DFT results

Compound & Space group & Case & Functional & Remark & Result \\
\hline
bare (110)-oriented molybdenum surface & - & adsorbed product of the step SiH2* → SiH* + H* (earlier: SiH4 dissociates at its bond to H, then the fragment gives H to the face), at a coverage of 0.89/nm² & r²SCAN on r²SCAN+rVV10 geometries & the product may have lower forms & work function Φ of the adsorbate/substrate system 4.65 eV \\
reaction Hf(N(CH3)2)* + H* → Hf* + HN(CH3)2* on Si-terminated HfSi(210) (axes b < c < a) & - & - & harmonic transition-state theory on rev-vdW-DF2 & this method missed its lab check on barriers; only an estimate, as no saddle converged & log10 k_b (s⁻¹ per site, unit coverages) at 300 °C 7.0 \\
amorphous phase of In-Ga-Zn-O with 1:1:4 cation stoichiometry & - & O atom (bonded to 1 In, 1 Ga and 1 Zn; 3.15 Å from the defect) at interstitial H (charge -1; as a hydroxyl; nearest metals Ga at 2.4 Å, Zn at 2.5 Å, Zn at 2.6 Å, Ga at 2.8 Å and Ga at 3.0 Å) & DFT-r2SCAN & not checked against measurements; a learned potential made the glass; it may ionize in a larger cell; metals trap two of the electrons, and in HSE06 such forms are almost never as stable as charge +1; without the cell's charged background, about 0.2 eV higher per unit of positive charge; with the core hole its sign may differ & initial-state oxygen 1s core-electron binding energy minus its mean value in the film without defects -0.18 eV; defect-induced initial-state shift in the O 1s binding energy of the same atom 0.03 eV \\
F at an interstitial site in amorphous In-Ga oxide (In:Ga = 1:2 at. ratio) & - & charge: -1, species: fluoride, F neighbors: Ga 1.87 Å, Ga 2.00 Å & DFT-r2SCAN & a learned potential made the glass & highest defect-mode frequency in the harmonic, fixed-host approximation 485 cm-1; QTAIM charge of that F atom -0.80 e \\
O-site vacancy near the SiO₂ (nitrided)/SiC (4H, polar faces) interface & - & in amorphous SiO₂, 3.9 Å from interface 1 (nitrided SiO₂ on Si-face 4H-SiC(0001)), site bonded to 2 Si & TASK & one site in one model; the same calculation in HSE06 missed its lab check & spacing of the (q/q−1) and (q+1/q) charge transition levels, U_eff = ε(q/q−1) − ε(q+1/q), at q = 0 4.15 eV \\
elementary step CH₃C(O)NC* + * → CH₂C(O)NC* + H* on Ru(101̄5) & - & - & RPBE//rev-vdW-DF2 & not checked against measurements & energy change of the surface reaction, each species adsorbed on its own -0.08 eV \\
Ag & Fm3̄m, No. 225 & substrate-free layer, 0.73 nm thick, parallel to the (110) plane, thickness 5 ML, temperature 300 K, current direction [11̄0] & DFT-r2SCAN & not checked against measurements & ballistic conductance per width G/W at -0.2 eV relative to the Fermi level 8.62 G₀/nm; ballistic conductance per width G/W at -0.1 eV relative to the Fermi level 8.76 G₀/nm; ballistic conductance per width G/W at +0.1 eV relative to the Fermi level 9.03 G₀/nm; ballistic conductance per width G/W at +0.2 eV relative to the Fermi level 9.15 G₀/nm \\
elementary step BCl₂* + * → BCl* + Cl* on Cu(111) & - & - & harmonic transition-state theory on RPBE//rev-vdW-DF2 & - & log10 of the forward rate constant in s⁻¹ at 200 °C 9.4; log10 of the forward rate constant in s⁻¹ at 300 °C 10.0; log10 of the forward rate constant in s⁻¹ at 400 °C 10.4; log10 k_b (s⁻¹ per site, unit coverages) at 300 °C 7.1 \\
amorphous In-Ga-Zn oxide (In:Ga:Zn = 1:3:2) & - & O atom (bonded to 3 Ga; 2.64 Å from the defect) at interstitial H (charge +1; as a hydroxyl; nearest metals Ga at 2.3 Å, Zn at 2.4 Å, Zn at 2.7 Å, Zn at 2.7 Å and Ga at 3.2 Å) & LAK on r²SCAN geometries & such values missed their lab check; a learned potential made the glass & ¹⁷O QCC (C_Q) 5.55 MHz \\
GaInO₄Zn & R3m, No. 160 & Ge(In) defect, ordered structure, +1 charge state & DFT-r2SCAN & - & smallest eigenvalue of the on-site force-constant matrix of Ge 17.0 eV/Å²; intermediate principal value of the onsite force-constant tensor Φ_ii of the germanium atom 23.1 eV/Å²; Ge self-force constant along the stiffest principal axis 23.1 eV/Å² \\
a shorted capacitor of tetragonal (P4mm) PbZr0.5Ti0.5O3 (001) between SrO-ended SrNbO3(001) electrodes & - & 17 cation planes thick, ending in (Zr,Ti)O2, ordered alloy, cubic perovskite SrNbO3 strained to fit the film, abrupt single-domain model & RPBE on r²SCAN+rVV10 geometries & not checked against measurements; sensitive to the k-mesh; carriers spilled into the film in r2SCAN+rVV10, so barriers and fields reflect a pinned band edge, not the interface & normal component of the electric field within the film (negative if directed against the polarisation) -2.4 MV/cm \\
t-O₂Zr & - & vanadium-for-zirconium substitution & r²SCAN with HSE06 band edges & less sure for a partly filled d or f shell; the host's gap may be too narrow; this method missed its lab check & (−/2−) level relative to the valence band maximum 4.90 eV; (−/2−) level's depth below the conduction band minimum 0.81 eV \\